Crystal & experimental value & Functional & Calculated band gap [eV] \\
\hline
thallium indium sulfide-II & TlInS2 (C2/c): band gap = 2.2 eV (indirect) & HSE06 & 1.2 \\